Simulation summary

* amorphous SiO2 with 4.1 F per nm², etch step (*O)2SiF2 + CH3F(g) → (*O)SiF3 + *OCH3 (CH3F breaking the Si-O back bond; once the site has reacted with 1 HF), at the Si that starts bonded to F at 1.56, F at 1.57, O at 1.60 and O at 1.60 Å, whose 1.60 Å bond breaks, 1.45 nm² cell: RPBE//r2SCAN+rVV10 (remark: r2SCAN+rVV10 missed its lab check on barriers; one patch of a glass that a learned potential made; one site of one small amorphous model; the surface is metastable, as it has a lower form) reaction barrier measured from the adsorbed initial state 2.80 eV, saddle-point energy relative to the separated-reactant asymptote 2.96 eV, reverse activation barrier 2.68 eV, E_a,overall (largest value of later-state energy minus earlier-state energy) 2.96 eV
* (0001) face of beta-Si3N4 bearing 6.0 fluorine atoms and 6.0 NH groups per square nanometer, etch step (*N)2SiF2 + HF(g) + HF(g) → (*N)SiF3 + *NH + HF(g) (HF breaking the Si-N back bond, with a second HF as the proton's relay; once the site has reacted with 1 HF; the site also has a dative bond to *NH2), cell area 1.50 nm²: RPBE//r2SCAN+rVV10 (remark: r2SCAN+rVV10 missed its lab check on barriers; a higher saddle may lie on the way; a lower path may exist) reaction barrier measured from the adsorbed initial state 2.26 eV, saddle-point energy relative to the separated-reactant asymptote 1.77 eV
* Si(100) p(2×2) with buckled dimers and no adsorbates, reaction SiH(NMe2)3 → SiH(NMe2)2* + NMe2* (dissociative adsorption), cell area 1.18 nm²: RPBE//r2SCAN+rVV10 (remark: r2SCAN+rVV10 missed its lab check on barriers) ΔE‡ relative to the adsorbed reactants 0.45 eV, saddle-point energy relative to the reactant asymptote 0.45 eV
* (100)-oriented germanium (2×1 surface, 1 OH + 1 H on each dimer, all OH on one side of the dimer row), etch step (*Ge)2(*GeH)Ge(OH) + HF(g) + HF(g) → (*Ge)2GeF(OH) + *GeH2 + HF(g) (HF breaking the Ge-Ge dimer bond, with a second HF as the proton's relay), Ge centre, initial d(Ge–O) = 1.80 Å, d(Ge–Ge) = 2.44, 2.45, 2.51 Å, breaking the bond initially 2.51 Å long, 1.28 nm² cell: HSE06-D3(BJ)//r2SCAN+rVV10 with a ωB97M-V cluster correction (remark: r2SCAN+rVV10 missed its lab check on barriers; the relay never takes the proton) reaction barrier measured from the adsorbed initial state 1.84 eV, saddle-point energy relative to the separated-reactant asymptote 0.32 eV, activation energy E_a of the reverse reaction from an intermediate 1.72 eV